DFT results

Crystal, Case, Functional, Remark, Result
am-Ga2O3, "O atom (neighbours Ga at 1.81 Å (which has 4 O), Ga at 1.84 Å (4 O), Ga at 2.16 Å (5 O)), quenched structure 7, no defects, broadening of 1 eV, energy axis shifted so the ZnO peak matches experiment", r2SCAN with half a core hole, not checked against measurements; a learned potential made the glass, peak cross-section of the O K-edge absorption (1st of 4 peaks) 1.03 Mb; peak cross-section of the O K-edge absorption (2nd of 4 peaks) 0.80 Mb; peak cross-section of the O K-edge absorption (3rd of 4 peaks) 1.11 Mb; peak cross-section of the O K-edge absorption (4th of 4 peaks) 0.53 Mb
a-InGaZnO (In:Ga:Zn = 5:1:6), "O atom (neighbours Zn at 1.85 Å (which has 3 O), Ga at 1.85 Å (4 O), Zn at 2.00 Å (4 O), Zn at 2.40 Å (4 O); 3.93 Å from the defect) at an O vacancy (charge +2; the missing O was bonded to 1 In and 3 Zn; nearest metals Zn at 2.2 Å, In at 2.3 Å, Zn at 2.3 Å, Zn at 2.9 Å and Zn at 3.7 Å), spectral broadening 1 eV, measured ZnO peak used as the energy calibration standard", r2SCAN with a full core hole, not checked against measurements; a learned potential made the glass; includes a lasting rearrangement of the glass, peak cross-section of the O K-edge absorption (1st of 3 peaks) 1.11 Mb; peak cross-section of the O K-edge absorption (2nd of 3 peaks) 0.98 Mb; peak cross-section of the O K-edge absorption (3rd of 3 peaks) 0.44 Mb